DFT results

[r²SCAN] Al6 La2 Pt1 Si4 (space group R-3m), (10-11) slab, t_film = 7.2 Å: calculated band gap = 0.00 eV
[GGA-PBEsol] Al3 Ge2 Sc3 Zn1 (space group P31m), neutral point defect Al_i, 27-atom supercell, referenced to the pure elements: formation energy = 3.57 eV
[r2SCAN+D3(BJ)] Al2 C1 S1 (space group I-42d), (110) slab, t_film = 7.1 Å: calculated smallest direct gap = 1.923 eV
[GGA-PBEsol] Mn5 Nb4 Zr1 (space group P4/mmm), (101) slab, t_film = 11.9 Å: net magnetic moment = 0.34 μB/atom
[r²SCAN] stannite Ag2CdSnS4, point defect Bi_S, on 1 of 16 sublattice sites: calculated gap between filled and empty levels = 0.000 eV
[LDA] C6 Cr23 (space group Fm-3m), point defect B_C, on 1 of 6 sublattice sites: density of states within about 0.4 eV of the Fermi level = 0.870 states/eV per atom
[HSE] Ag1 Cl6 In1 Li2 (space group R3), point defect Hg_In, on 1 of 4 sublattice sites: calculated widest gap near the Fermi level = 2.943 eV, calculated gap between filled and empty levels = 0.000 eV, net spin moment of the cell = 1 μB, largest spin moment on one atom = 0.127 μB
[N12] C2 Si1 Ti2 W1 (space group P3m1), neutral point defect H_i, 48-atom supercell, referenced to the pure elements (remark: doubtful: it includes the strain energy of another functional's geometry): formation energy = 0.79 eV